Computed values

compound & theory & shortest Ag-C distance, centre to ligand [Å] & longest Ag–C distance from central atom to ligand [Å] & IAO charge on the central Ag [e] & Bader charge of the central Ag atom [e] \\
\hline
gaseous Ag(iPrCp) & PBE0-D3(BJ) & 2.156 & 3.508 & 0.47 & 0.34 \\